Computed values

transition-state theory on rev-vdW-DF2//r²SCAN+rVV10 gives the reaction OH* + NH3 → NH2* + H2O (surface group's replacement) on hydroxylated β-Ga2O3(010) with a terminal-OH coverage of 5.8 per nm² and a bridging-OH coverage of 5.8 per nm² (1.37 nm² simulation cell) (remark: not checked against measurements; the barrier may be largely the molecule's release from another site; the products lie above the transition state) a log10 k (s⁻¹) for barrier crossing from the adsorbed state, 400 °C of 6.3.

r²SCAN+rVV10 gives a single NO molecule on freestanding graphene with a pore formed by removing one six-carbon ring and capping each of the 6 edge atoms with one H (physisorbed) a distance between the center of mass and the sheet midplane of 2.29 Å, an in-plane separation between the molecular center of mass (COM) and the center of the defect of 1.34 Å, an angle between the line from the molecule's N to its O and the normal that points away from the sheet of 89 degrees, a Bader net charge Q_mol on the molecule of -0.07 e, a shortest contact distance d_min from N in the molecule to C in the sheet of 2.75 Å and a shortest contact distance d_min from N in the molecule to H in the sheet of 2.63 Å.

DFT (r2SCAN) gives B incorporated on the Ga sublattice next to Cd incorporated on the Ga sublattice in gallium nitride (GaN) (charge -1, C1 symmetry, local vibrational mode: the 6th highest of 7, in a phonon gap) (remark: its lab check passed, but had no case like this) a harmonic wavenumber of 463 1/cm and an ω_harm (defect B: ¹¹B → ¹⁰B) of 468 1/cm.

DFT (PBEsol) gives the band of the O-H stretch of weakly hydrogen-bonded OH bonded to Si (the higher in wavenumber of 2 such; 2 modes per cell) at the reacting site before the step O-H* + Ru(EtCp)(dmpd) → O-Ru(dmpd)* + EtCpH (dmpd = 2,4-dimethylpentadienyl) on α-cristobalite SiO2(101) with 4.9 single silanols per nm² (1.6 nm² cell) (remark: not checked against measurements) an infrared band strength per cell for out-of-plane polarisation of 3.4 km/mol.

DFT (r2SCAN) predicts that an O atom (bonded to 4 Zn at 1.92 to 1.98 Å) in a-In–Ga–Zn–O with cation ratio In:Ga:Zn = 2:1:2 (quenched structure 6, no defects) (remark: such values missed their lab check; a learned potential made the glass) has a ¹⁷O NMR quadrupolar coupling parameter C_Q of -1.46 MHz and a quadrupolar asymmetry parameter η_Q of 0.66.

DFT (r2SCAN) predicts that Ag at the Σ13 (31-40)[0001] symmetric tilt grain boundary in hcp Ru (solute coverage of one atom per 0.83 nm²) (remark: only its sign was checked against measurements; the host has moments that may be an artifact) has a Rice-Wang change in cleavage work per impurity atom (negative when embrittling), impurity at its minimum-energy site on either cleaved surface of -1.35 eV and a change in work of separation per unit area (solute at its most stable site on either fracture surface) of -0.26 J/m2.

LAK on r²SCAN geometries predicts that an In atom (with a share of the trapped electrons; neighbours O at 2.09, 2.09, 2.10 and 2.20 Å; nearest metal In at 2.79 Å; 5.31 Å from the defect) at interstitial H (charge -1; as a hydroxyl; nearest metals Zn at 2.3 Å, Zn at 2.4 Å, In at 2.8 Å, Zn at 3.0 Å and In at 3.0 Å) in amorphous In-Zn mixed oxide with a molar In-to-Zn ratio of 1:2 (remark: such values missed their lab check, which had only other elements; a learned potential made the glass; it may ionize in a larger cell; metals trap two of the electrons, and in HSE06 such forms are almost never as stable as charge +1) has a ¹¹⁵In NMR quadrupolar coupling parameter C_Q of 307 MHz and a quadrupolar asymmetry parameter η_Q of 0.29.

DD-PBE0 on HSE06 geometries gives S on O's site next to Sr on Hf's site in monoclinic HfO2 (P21/c) (charge +1, spin 1/2, on the O site with 3 Hf at a mean 2.08 Å, about C1 symmetry, nucleus: O with 1 S at 2.03 Å and 3 Hf at 2.15 to 2.21 Å, 2.03 Å from the atom with the most spin) (remark: this charge is never the stable one) an isotropic part of the ¹⁷O hyperfine tensor of -50.1 MHz, a ¹⁷O dipolar hyperfine coupling T (A∥ = a_iso + 2T) of -36.2 MHz, a nuclear quadrupole coupling constant of ¹⁷O of -4.53 MHz and a spin density integrated over the atom's Voronoi cell of 0.217 electrons.

HSE06 ΔSCF on r²SCAN+rVV10 geometries gives an N atom (bonded to 2 C and Zr, and to Si of the surface; one of 2 alike) of intact adsorbed Zr(NEtMe)4 on unpassivated silicon (100) in the p(2×2) tilted-dimer structure (surface coverage 0.42 nm⁻²) (remark: its lab check passed, but had no case like this; partly dissociated, with a bond stretched by over 18%) a N 1s binding energy (referenced to the vacuum level of the adsorbate-free surface, calibrated to one measured line) of 404.16 eV.

HSE06+D3(BJ)//r²SCAN+rVV10 gives a single Mn adatom on 4H-SiC(0001), with one H on each top Si atom (including any reaction with the surface) (remark: the same calculation in r2SCAN+rVV10 missed its lab check; it reacts with the surface, and a lower structure may well be missing) an adsorption energy relative to the isolated gas-phase atom (positive = exothermic) of 0.81 eV.

HSE06 at r²SCAN's lattice gives N incorporated on the O sublattice next to Ti incorporated on the In sublattice in bixbyite In2O3 (C1 geometry, q = 0) (remark: the structure may be metastable in r2SCAN) a N–Ti bond length at the defect of 1.842 Å.

DFT (r2SCAN) predicts that titanium oxide (TiO2) (I41/amd, tetragonal) (anatase, [100] tension, other stress components zero) has a frequency of the softest non-translational phonon mode in a small supercell under 2.5% tensile strain (negative values denote imaginary modes) of 1.11 THz.

RPBE ΔSCF on r²SCAN+rVV10 geometries gives a C atom (bonded to 3 H and Al; C-Al 1.94 Å) of intact adsorbed AlHMe2 on pristine Ir(111) (surface coverage 0.98 nm⁻²) (remark: its lab check passed, but had no case like this; at best metastable, as a reacted form is lower) a binding energy of the C 1s photoemission line (zero at the Fermi level, calibrated using one measured line) of 283.35 eV.

DFT (r2SCAN) gives an In atom (bonded to 5 O at 2.06 to 2.38 Å) in amorphous In-Zn oxide (In:Zn = 2:1) (defect-free, quenched sample 4) (remark: such values missed their lab check, which had only other elements; a learned potential made the glass) a ¹¹⁵In NMR quadrupolar coupling parameter C_Q of -316 MHz and a quadrupolar asymmetry parameter η_Q of 0.61.

RPBE gives diffusion of the pair of substitutional Ru and a vacancy on Al sites along the Σ5 (310)[001] symmetric tilt grain boundary in L12 Al3Sc (remark: not checked against measurements) a migration barrier along [001] of 2.22 eV, a migration barrier along [1-30] of 3.34 eV, a migration barrier along the easiest direction, referenced to bulk of 0.39 eV and a migration barrier in the easiest direction minus the bulk's, plus the segregation energy of -1.92 eV.

rev-vdW-DF2 predicts that the reaction Ru(acac)2* → Ru(acac)* + acac* on Al-terminated RuAl(100) precovered with 7.4 Al per nm² (1.61 nm² cell, acac: acetylacetonate) (remark: this method missed its lab check on clean surfaces' barriers) has a forward activation barrier from the adsorbed reactant of 0.38 eV.

r²SCAN on r²SCAN+rVV10 geometries gives a C atom (bonded to 2 H, O and C) of intact adsorbed EtOH on pristine Pt(111) (surface coverage 0.94 nm⁻²) a net Bader charge of the carbon atom in the ground state of 0.37 e, a Bader charge of C with the core hole (hole charge included) of -0.61 e and an adsorbate Bader electron gain in the core-hole state (overstates charge transfer) of 0.35.

r²SCAN on HSE06 geometries gives Ag incorporated on the Ti sublattice in tetragonal SrTiO3 (charge -1, spin 1, about C1 symmetry, nucleus: Ti with 6 O at 1.88 to 2.05 Å, 3.93 Å from the atom with the most spin, mean of 2 alike) (remark: some of the distortion may be the host's own) a spin density integrated over the atom's Voronoi cell of 0.021 electrons.

harmonic transition-state theory on RPBE//rev-vdW-DF2 gives NiCl2* → NiCl* + Cl* on Al/Ni-terminated NiAl(110) with 3.2 preadsorbed CH3CH(CH2)CH3 per nm² (periodic surface cell of 0.94 square nanometres) (remark: it may split as it lands) a log10 of the forward rate constant in s⁻¹ at 200 °C of 10.1, a log10 of the forward rate constant in s⁻¹ at 300 °C of 10.6 and a log10 of the forward rate constant in s⁻¹ at 400 °C of 11.0.

RPBE//rev-vdW-DF2 gives the reaction SiH3Cl* → SiH2Cl* + H* on Si-terminated C54-TiSi2(111) precovered with 5.9 I per nm² (1.36 nm² cell) (remark: the layer has a lower arrangement that the search missed; the saddle has no imaginary mode on a rigid slab; the surface itself rearranges; the layer rearranges into a higher form than its reference, and a lower one may exist; the reactant is unbound in this method, so this means little) a forward activation barrier from the adsorbed reactant of 0.95 eV.

LAK on r²SCAN geometries predicts that an In atom (neighbours O at 1.98, 2.03, 2.09 and 2.12 Å; nearest metal In at 3.22 Å; 5.45 Å from the defect) at an O vacancy (charge +1; the missing O was bonded to 2 In and 1 Zn; nearest metals In at 2.1 Å, Zn at 2.4 Å, Zn at 2.8 Å, Zn at 3.7 Å and Ga at 4.0 Å) in low-density amorphous InGaZnO4 (4.75 g/cm³) (remark: not checked against measurements; a learned potential made the glass; the isotropic part lacks core polarization; this form is never the stable one in HSE06) has a ¹¹⁵In Fermi contact hyperfine coupling of 12.9 MHz, a principal value of A(¹¹⁵In) with the smallest magnitude of 10.4 MHz, a second-strongest principal hyperfine coupling to the indium-115 nucleus of 11.4 MHz and a principal ¹¹⁵In hyperfine coupling constant of greatest magnitude of 16.9 MHz.

HSE06 on r²SCAN geometries predicts that a Ga atom (bonded to 4 O; 3.90 Å from the defect) at an O vacancy (charge +2; the missing O was bonded to 1 In, 1 Ga and 1 Zn; nearest metals Zn at 2.2 Å, In at 2.4 Å, Ga at 2.7 Å, Ga at 3.2 Å and Ga at 3.8 Å) in amorphous In-Ga-Zn oxide (In:Ga:Zn = 1:4:1) (remark: such values missed their lab check; a learned potential made the glass) has a NQCC C_Q for Ga-71 of -8.9 MHz.

optB88-vdW//rev-vdW-DF2 predicts that adsorbed CH3OH on Mo(110) with preadsorbed (CH3)3CN at 2.9 per nm² (periodic surface cell of 1.75 square nanometres) (remark: the same calculation in rev-vdW-DF2 missed its lab check on clean surfaces) has an E_ads (negative if bound) of -0.55 eV.

HSE06 ΔSCF on r²SCAN geometries gives the O atom (of those within 4 Å) whose 1s level changes most at an O vacancy holding one H (charge +1) in amorphous In-Ga-Zn oxide (In:Ga:Zn = 2:1:1) (remark: not checked against measurements; a learned potential made the glass; without the cell's charged background, about 0.2 eV higher per unit of positive charge; some sites include a lasting rearrangement of the glass) an average O 1s binding energy shift of 24 sites with respect to the O average in the defect-free film of 0.26 eV, an O 1s BE shift vs. the defect-free film's O mean (lowest of 24 sites) of -0.56 eV, an O 1s BE shift vs. the defect-free film's O mean (highest of 24 sites) of 0.88 eV and a site-averaged oxygen 1s core-electron binding energy shift (ΔCEBE) for the 5 sites bonded to 3 indium and 1 gallium atoms, relative to the oxygen mean in the defect-free film of 0.50 eV.

PW6B95-D3(BJ)//ωB97X-D3(BJ) gives the gas-phase formation of Sn(CH3)3Cl and SiH2ClCH3 from Sn(CH3)4 and SiH2Cl2 via ligand exchange (remark: not checked against measurements; part of the path wasn't followed, so the barrier may be higher) an enthalpy of activation at 298 K (singlet pathway, from separated reactants) of 134.2 kJ/mol.

hybrid DFT (HSE06) predicts that Ag on Si's site in ZrSiO4 (I41/amd) (remark: less sure for a partly filled d or f shell; the host's gap may be too narrow) has a (2+/+) CTL above the VBM of 1.30 eV, a (2+/+) CTL below the CBM of 5.16 eV, a (+/-) CTL above the VBM of 1.63 eV, a (+/-) CTL below the CBM of 4.83 eV, a (-/2-) CTL above the VBM of 2.80 eV and a (-/2-) CTL below the CBM of 3.66 eV.

harmonic transition-state theory on r²SCAN+rVV10//rev-vdW-DF2 gives the reaction SiHI3* → SiI3* + H* on Si-terminated ZrSi2(021) (axes c < a < b) (remark: the same calculation in rev-vdW-DF2 missed its lab check on barriers; the path may rise further; only an estimate, as no saddle converged) a log10 of the forward rate constant in s⁻¹ at 200 °C of 11.4, a log10 of the forward rate constant in s⁻¹ at 300 °C of 11.6, a log10 of the forward rate constant in s⁻¹ at 400 °C of 11.7, a log10 k_b (s⁻¹ per site, unit coverages) at 300 °C of -1.5 and a common logarithm of the reaction probability per molecule striking the surface from the gas at 300 °C of -0.2.

DFT (r2SCAN) predicts that one Ar atom captured by the N monovacancy in molybdenum nitride (MoN) (Pnma, orthorhombic) (Ar coordinated by 6 Mo and 8 N) has an energy quantum of the softest of the three localised argon vibrations with the host held fixed of 36 meV, a second-lowest of the three local vibrational mode energies of Ar (host atoms fixed) of 38 meV and a highest Ar vibrational frequency ħω in the rigid-lattice approximation of 39 meV.

ωB97M-V/C-PCM//B3LYP-D4 gives the aqueous GeH(SiH3)2-OH + HF2⁻ reaction (Ge–O cleavage, SiGe cluster model) (3 additional explicit water molecules, 1 M etchant, associative mechanism) (remark: this method missed its lab check) a ΔG‡ at 25 °C (maximum rise in G from the reactants or any prior minimum) of 52.2 kJ/mol and a log10(k_Eyring/s⁻¹) per bond at 25 °C with 1 mol/L etchant of 3.6.

r²SCAN + one-dimensional multiphonon theory with HSE06 coupling gives a native In interstitial in indium phosphide (InP) (total spin moment of 0 μB in the +3 charge state and 1 μB in the +2 charge state) (remark: other routes probably dominate; such values missed their lab check badly, and real capture can be far faster) a σ_n (direct multiphonon, 300 K, q = +3) of 6.4e-20 cm².

DFT (r2SCAN) predicts that H-free amorphous silicon oxycarbide (9% C) with one extra La atom (charge: +1, configurational average over supercells) (remark: the glass is a bond-switching model; a saddle is unconfirmed; charge or spin leaves the guest in some cells) has a Q_Bader(La) at the saddle point of the migration path of 1.97 e and a distortion energy of the amorphous matrix at the saddle point for migration of 5.65 eV.

B3LYP-D4/C-PCM gives the aqueous oxidation of the Ge-Ge bond of GeH2(OH)-GeH3 (a cluster model of germanium) by peracetic acid with HF (3 further explicit waters, etchant at 1 mol/L, its parts already together, multistep oxidation) (remark: this method missed its lab check; ωB97M-V's barriers for Ge and SiGe are far above those from measured etch rates) a G(top) − G(bottom) at 25 °C for the two points that set the ωB97M-V barrier of 83.2 kJ/mol.